Calculations on the (F_i–Sn_Ge) defect complex in zinc-blende Si0.5Ge0.5 (an ordered alloy, charge +1, C1 but nearly Cs symmetry, local vibrational mode: the 3rd highest of 5 found about its light atoms, mostly of atoms other than the defect's F) with RPBE at r²SCAN's lattice (remark: the defect has a further local mode, which wasn't calculated) yield a harmonic vibrational frequency (64-site supercell, single k-point) of 424 cm-1.